DFT results

* an O vacancy with added 2 F near the interface of amorphous ZrO2 on amorphous SiO2, 0.3 Å into the amorphous ZrO2 from interface 1: r2SCAN (remark: one site in one model; shallow levels aren't counted) stable charge state q for any EF in the a-ZrO₂ gap 0.00 e